Simulation summary

1. Bi2OS2 (001) on PtF4 (010): r²SCAN+rVV10 with HSE06 band edges hole barrier from Bi2OS2 into PtF4 2.13 eV, electron barrier from PtF4 into Bi2OS2 -0.229 eV
2. AgScO2 (01-12) on Si (110): r²SCAN+rVV10 with HSE06 band edges hole barrier from AgScO2 into Si -2.13 eV, electron barrier from Si into AgScO2 0.275 eV
3. LaPd3 (111)/LiNbO2 (0001) interface: r²SCAN+rVV10 with HSE06 band edges (remark: this method failed a lab check: a barrier's change between two metals on one substrate) Schottky barrier Φn 2.10 eV, Schottky barrier Φp 0.259 eV
4. CuPd (110)/ZnF2 (110) stack: r²SCAN+rVV10 (remark: this method failed a lab check: a work of adhesion's change between two substrates) work of separation W_sep 0.740 J m⁻², min(W_sep, 2γ_metal) 0.743 J m⁻², contact angle 128 degrees
5. Au (110)/KNdTe2 (10-14) interface: r²SCAN+rVV10 minimum atom–atom distance between film and substrate 2.72 Å, interface dipole barrier 1.40 eV
6. Sb contact on SiGe (110): r²SCAN with HSE06 band edges Schottky barrier Φn 0.630 eV, Schottky barrier Φp 0.404 eV
7. Na (110)/Mo2GaC (0001) interface: r²SCAN+rVV10 work of separation W_sep 1.47 J m⁻², minimum atom–atom distance between film and substrate 2.99 Å, ΔΦ (Na relative to Mo2GaC) -1.86 eV
8. Bi2GeO5 (100)/ZrS3 (001) interface: r²SCAN+rVV10 work of separation W_sep 0.311 J m⁻², minimum atom–atom distance between film and substrate 3.06 Å, interface dipole barrier 0.261 eV
9. Pca21 PtGeSe(010) on Fm-3m PbS(100): r²SCAN+rVV10 with HSE06 band edges hole barrier from PtGeSe into PbS -0.952 eV, electron barrier from PbS into PtGeSe -0.498 eV
10. AgAlTe2 (101) on ZnO (11-20): r²SCAN+rVV10 with HSE06 band edges hole barrier from AgAlTe2 into ZnO 1.30 eV, electron barrier from ZnO into AgAlTe2 0.742 eV
11. ScAuSn (100)/tetragonal BaTiO3 (100) interface: r²SCAN+rVV10 work of separation W_sep 1.71 J m⁻², minimum atom–atom distance between film and substrate 2.03 Å, interface dipole barrier -0.137 eV
12. P63/mmc Nb4AlC3(0001) on F-43m CuI(111)A: r²SCAN+rVV10 (remark: this method failed a lab check: work of separation) work of separation W_sep 1.76 J m⁻²